Compound	Space group	Method	Remark	E_f [eV atom⁻¹]	measured
LiMgLa2Co2Si4	C222	GGA-PBEsol	-	-0.51	-
Cs2GeS4SnSr	Cm	r²SCAN	-	-1.24	-
Hf2SnSSe5	P3m1	rev-vdW-DF2	-	-1.07	-
HfInPd2	P4/mmm	GGA-PBEsol	-	-0.57	-
Al2Au2Mg2Sr	R-3m	rev-vdW-DF2	-	-0.47	-
Mo4V5	P-3m1	HSE	-	-0.13	-
Si2TaV	R-3m	GGA-PBEsol	-	-0.06	-
C6H10INPbS2	P-1	r²SCAN+D3(BJ)	-	-0.24	-
AsGa	Cmcm	OFR2	doubtful: it includes the strain energy of another functional's geometry	-0.05	AsGa (F-43m): formation enthalpy -71 kJ/mol (298 K)
CoCuP	F-43m	RPA@PBEsol	doubtful: it includes the strain energy of another functional's geometry	-0.11	-
Bi4Se7Si	P-3m1	LDA	doubtful: it includes the strain energy of another functional's geometry	-0.28	-
CaCoGe2Ru	I-4m2	MACE-MPA-0 (machine-learned potential)	-	-0.51	-
A15 IrMo3	-	LAK	doubtful: it includes the strain energy of another functional's geometry	-0.10	-
CoIn2NiSb2	R3m	r²SCAN	-	-0.11	-
Co2Gd3Zn	P4/mmm	HSE	-	-0.19	-
CoGa2Ir	P4/mmm	GGA-PBEsol	-	-0.37	-